DFT results

At the rev-vdW-DF2 level, dissociation of adsorbed Rh(CH2CHCH2) into Rh* and CH2CHCH2* on Rh(111) shows a Rh-C distance in the transition state (breaking bond) of 2.18 Å, a magnitude of the transition state's imaginary frequency (rigid slab) of 103 cm-1, a net Bader charge on the adsorbate in the transition state of -0.09 e and a zero-point correction to the forward barrier of -0.07 eV.